Computed values

Task: estimate the r2SCAN+rVV10 result for trifluoroacetylacetone (enol) adsorbed on bare TiN(100) (associative (non-dissociative) adsorption at 0.86 nm⁻²) (remark: this method missed its lab check; at best metastable, as a reacted form is lower in r2SCAN+rVV10).
Answer: energy of adsorption, negative when adsorption is favorable -2.92 eV